Relaxed structures from a DFT study of C6H6 adsorbed on Pt(111)

They can include metastable forms and reference structures, such as a clean host or a free molecule. Learned potentials proposed many of the starting structures, and made any amorphous part.

A slab (C6H6Pt76), relaxed in rev-vdW-DF2 with the first 38 atoms held:
88
Lattice="12.1874 0 0 -6.0937 10.5546 0 0 0 22.5" pbc="T T F"
Pt 0 0 6
Pt 4.811 0.555 6
Pt 9.622 1.111 6
Pt 2.245 1.667 6
Pt 7.056 2.222 6
Pt -0.321 2.777 6
Pt 4.49 3.333 6
Pt 9.301 3.889 6
Pt 1.924 4.444 6
Pt 6.735 5 6
Pt -0.641 5.555 6
Pt 4.169 6.111 6
Pt -3.207 6.666 6
Pt 1.604 7.222 6
Pt 6.414 7.777 6
Pt -0.962 8.333 6
Pt 3.849 8.888 6
Pt -3.528 9.444 6
Pt 1.283 9.999 6
Pt 3.207 0.37 8.283
Pt 8.018 0.926 8.283
Pt 0.641 1.481 8.283
Pt 5.452 2.037 8.283
Pt 10.263 2.592 8.283
Pt 2.886 3.148 8.283
Pt 7.697 3.703 8.283
Pt 0.321 4.259 8.283
Pt 5.132 4.814 8.283
Pt -2.245 5.37 8.283
Pt 2.566 5.925 8.283
Pt 7.377 6.481 8.283
Pt 0 7.036 8.283
Pt 4.811 7.592 8.283
Pt -2.566 8.147 8.283
Pt 2.245 8.703 8.283
Pt -5.132 9.258 8.283
Pt -0.321 9.814 8.283
Pt 4.49 10.369 8.283
Pt 1.616 0.177 10.529
Pt 11.234 1.288 10.525
Pt 1.286 2.959 10.533
Pt -1.288 4.07 10.52
Pt 0.957 5.739 10.522
Pt -1.613 6.863 10.535
Pt 3.206 7.394 10.523
Pt -4.161 7.965 10.541
Pt 0.636 8.518 10.529
Pt 5.459 9.053 10.535
Pt 2.893 10.176 10.529
Pt 6.424 0.762 10.595
Pt 3.872 1.865 10.59
Pt 8.643 2.399 10.569
Pt 6.095 3.505 10.6
Pt 3.542 4.603 10.568
Pt 8.315 5.18 10.573
Pt 5.788 6.264 10.573
Pt -1.897 9.679 10.59
Pt 9.707 1.064 12.824
Pt 2.183 1.639 12.807
Pt -0.32 2.776 12.834
Pt 9.369 3.911 12.807
Pt 1.847 4.48 12.825
Pt -0.652 5.571 12.829
Pt 4.14 6.172 12.811
Pt -3.2 6.675 12.839
Pt 1.59 7.214 12.834
Pt 6.427 7.772 12.841
Pt -0.959 8.335 12.84
Pt 3.874 8.879 12.835
Pt -3.523 9.436 12.839
Pt 1.326 9.922 12.81
Pt -6.077 10.533 12.83
Pt 7.194 2.149 12.944
Pt 4.354 3.381 12.945
Pt 4.821 0.561 12.998
Pt 6.725 4.97 12.971
C 6.382 4.166 14.94
C 5.184 1.394 14.956
C 6.637 1.629 14.998
C 4.36 2.614 14.997
C 7.206 2.945 14.989
C 4.929 3.93 14.988
H 7.263 0.801 15.341
H 3.329 2.503 15.341
H 8.239 3.059 15.328
H 4.305 4.76 15.329
H 4.825 0.566 15.582
H 6.741 4.996 15.564

A slab (C6H6Pt76), relaxed in rev-vdW-DF2 with the first 38 atoms held:
88
Lattice="12.1874 0 0 -6.0937 10.5546 0 0 0 22.5" pbc="T T F"
Pt 0 0 6
Pt 4.811 0.555 6
Pt 9.622 1.111 6
Pt 2.245 1.667 6
Pt 7.056 2.222 6
Pt -0.321 2.777 6
Pt 4.49 3.333 6
Pt 9.301 3.889 6
Pt 1.924 4.444 6
Pt 6.735 5 6
Pt -0.641 5.555 6
Pt 4.169 6.111 6
Pt -3.207 6.666 6
Pt 1.604 7.222 6
Pt 6.414 7.777 6
Pt -0.962 8.333 6
Pt 3.849 8.888 6
Pt -3.528 9.444 6
Pt 1.283 9.999 6
Pt 3.207 0.37 8.283
Pt 8.018 0.926 8.283
Pt 0.641 1.481 8.283
Pt 5.452 2.037 8.283
Pt 10.263 2.592 8.283
Pt 2.886 3.148 8.283
Pt 7.697 3.703 8.283
Pt 0.321 4.259 8.283
Pt 5.132 4.814 8.283
Pt -2.245 5.37 8.283
Pt 2.566 5.925 8.283
Pt 7.377 6.481 8.283
Pt 0 7.036 8.283
Pt 4.811 7.592 8.283
Pt -2.566 8.147 8.283
Pt 2.245 8.703 8.283
Pt -5.132 9.258 8.283
Pt -0.321 9.814 8.283
Pt 4.49 10.369 8.283
Pt 11.218 1.298 10.537
Pt -1.285 4.05 10.532
Pt 8.341 5.169 10.527
Pt 0.969 5.727 10.52
Pt 5.773 6.299 10.529
Pt -1.6 6.836 10.522
Pt 3.206 7.412 10.525
Pt -4.16 7.961 10.523
Pt 0.641 8.512 10.532
Pt 5.463 9.085 10.534
Pt 2.886 10.192 10.526
Pt 1.623 0.209 10.572
Pt 6.393 0.742 10.589
Pt 3.864 1.852 10.601
Pt 8.605 2.395 10.589
Pt 1.302 2.936 10.575
Pt 6.074 3.507 10.589
Pt 3.544 4.61 10.569
Pt -1.909 9.644 10.566
Pt 0.01 0.015 12.837
Pt 9.639 1.114 12.84
Pt -0.324 2.776 12.843
Pt 9.305 3.882 12.838
Pt 1.878 4.488 12.81
Pt 6.784 5.068 12.802
Pt -0.641 5.527 12.828
Pt 4.171 6.206 12.823
Pt -3.186 6.65 12.826
Pt 1.614 7.217 12.836
Pt 6.415 7.803 12.827
Pt -0.946 8.238 12.822
Pt 3.867 8.915 12.83
Pt -3.557 9.386 12.805
Pt 1.348 9.95 12.805
Pt 4.85 0.408 12.942
Pt 4.488 3.486 12.944
Pt 2.286 1.671 12.973
Pt 7.052 2.222 12.986
C 3.159 1.769 14.943
C 4.088 0.627 14.989
C 5.512 0.792 14.993
C 6.158 2.114 14.95
C 3.805 3.092 14.991
C 5.229 3.255 14.995
H 3.193 3.93 15.334
H 5.635 4.211 15.337
H -2.412 10.225 15.329
H 0.031 10.508 15.334
H 2.259 1.666 15.564
H 7.058 2.217 15.572

A slab (C6H6Pt76), relaxed in rev-vdW-DF2 with the first 38 atoms held:
88
Lattice="12.1874 0 0 -6.0937 10.5546 0 0 0 22.5" pbc="T T F"
Pt 0 0 6
Pt 4.811 0.555 6
Pt 9.622 1.111 6
Pt 2.245 1.667 6
Pt 7.056 2.222 6
Pt -0.321 2.777 6
Pt 4.49 3.333 6
Pt 9.301 3.889 6
Pt 1.924 4.444 6
Pt 6.735 5 6
Pt -0.641 5.555 6
Pt 4.169 6.111 6
Pt -3.207 6.666 6
Pt 1.604 7.222 6
Pt 6.414 7.777 6
Pt -0.962 8.333 6
Pt 3.849 8.888 6
Pt -3.528 9.444 6
Pt 1.283 9.999 6
Pt 3.207 0.37 8.283
Pt 8.018 0.926 8.283
Pt 0.641 1.481 8.283
Pt 5.452 2.037 8.283
Pt 10.263 2.592 8.283
Pt 2.886 3.148 8.283
Pt 7.697 3.703 8.283
Pt 0.321 4.259 8.283
Pt 5.132 4.814 8.283
Pt -2.245 5.37 8.283
Pt 2.566 5.925 8.283
Pt 7.377 6.481 8.283
Pt 0 7.036 8.283
Pt 4.811 7.592 8.283
Pt -2.566 8.147 8.283
Pt 2.245 8.703 8.283
Pt -5.132 9.258 8.283
Pt -0.321 9.814 8.283
Pt 4.49 10.369 8.283
Pt 1.615 0.197 10.534
Pt 11.225 1.303 10.525
Pt 1.276 2.964 10.536
Pt 0.96 5.715 10.532
Pt -1.602 6.835 10.527
Pt 3.214 7.393 10.52
Pt -4.169 7.965 10.529
Pt 0.645 8.501 10.522
Pt 5.451 9.078 10.525
Pt -1.915 9.627 10.523
Pt 2.886 10.178 10.532
Pt 6.429 0.755 10.566
Pt 3.868 1.875 10.571
Pt 8.638 2.408 10.589
Pt 6.109 3.517 10.601
Pt -1.337 4.061 10.59
Pt 3.547 4.602 10.575
Pt 8.319 5.172 10.589
Pt 5.789 6.276 10.569
Pt 0.018 0.025 12.83
Pt 4.781 0.497 12.805
Pt 9.686 1.06 12.805
Pt 2.254 1.679 12.837
Pt -0.304 2.778 12.84
Pt 1.921 4.44 12.843
Pt -0.637 5.547 12.838
Pt 4.122 6.153 12.81
Pt -3.159 6.733 12.802
Pt 1.603 7.192 12.828
Pt 6.416 7.87 12.824
Pt -0.941 8.314 12.826
Pt 3.859 8.882 12.835
Pt -3.527 9.468 12.827
Pt 1.299 9.904 12.822
Pt 7.094 2.073 12.942
Pt 6.734 5.151 12.943
Pt 4.53 3.336 12.973
Pt 9.296 3.886 12.986
C 5.402 3.434 14.943
C 6.332 2.292 14.989
C 7.756 2.458 14.993
C 8.403 3.78 14.951
C 6.05 4.757 14.99
C 7.474 4.921 14.994
H 5.926 1.336 15.329
H 8.368 1.618 15.334
H 5.437 5.595 15.332
H 7.88 5.877 15.335
H 4.502 3.33 15.563
H 9.303 3.882 15.573
